Simulation summary

tetragonal Al2AuLiSe4 [I-42m, No. 121] / BLYP (remark: doubtful) / hole effective mass (harmonic mean over directions) 0.964 mₑ
tetragonal GaInAg2S4 [I-42m, No. 121] / LMBJ / calculated direct gap Eg,dir 1.611 eV